First-principles data

formula	system	method	remark	log10 of the rate of crossing the barrier in s⁻¹ (from the gas at 1 Torr, per free site, 400 °C)	log10 of the rate of crossing the barrier in s⁻¹ (from the gas at 1 Torr, per free site, 600 °C)	log10 of the rate of crossing the barrier in s⁻¹ (from the gas at 1 Torr, per free site, 800 °C)	log10 of the rate of crossing the barrier in s⁻¹ (from the gas at 1 Torr, per free site, 1000 °C)	log10 of the rate constant of crossing the barrier in s⁻¹ (from the adsorbed state, 400 °C)	log10 of the rate constant of crossing the barrier in s⁻¹ (from the adsorbed state, 600 °C)
otherwise H-covered Si(001)-2×1	reaction SiH2Cl2(g) → SiH2Cl* + Cl* (dissociative adsorption) at the two atoms of one dimer (bare Si and bare Si), 2.36 nm² cell	transition-state theory on HSE06-D3(BJ)//r²SCAN+rVV10 with a ωB97M-V cluster correction	r2SCAN+rVV10 missed its lab check on barriers	3.8	3.3	3.0	2.8	11.1	11.3